At the r2SCAN level, CaNi2Ge2 [I4/mmm] shows an energy of the cheapest swap of two unlike atoms of 1.70 eV.
At the r2SCAN level, MnFe2Sn3 [Cmmm] shows an energy of the cheapest swap of two unlike atoms of 0.14 eV.
At the r2SCAN level, Sc2In [P63/mmc] (elements: metals) shows an energy of the cheapest swap of two unlike atoms of 1.96 eV.
At the r2SCAN level, LiSnTe2 [R-3m] (elements: metals) shows an energy of the cheapest swap of two unlike atoms of 0.12 eV.
At the r2SCAN level, Fe4Ni3 [P-1] shows an energy of the cheapest swap of two unlike atoms of -0.06 eV.
According to r2SCAN, DyNiSi [Pnma] has an energy of the cheapest swap of two unlike atoms of 1.46 eV.
According to r2SCAN, Cu4FeGe2S7 [C2] has an energy of the cheapest swap of two unlike atoms of 0.20 eV.
According to r2SCAN, FeB-type LaSi [Pnma] (remark: another defect is cheaper) has an energy of the cheapest swap of two unlike atoms of 5.07 eV.
According to r2SCAN, Fe2Co5Ni5 [P4/mmm] (elements: metals) has an energy of the cheapest swap of two unlike atoms of 0.06 eV.
At the r2SCAN+rVV10 level, In2AsP [P-4m2] shows an energy of the cheapest swap of two unlike atoms of 3.22 eV.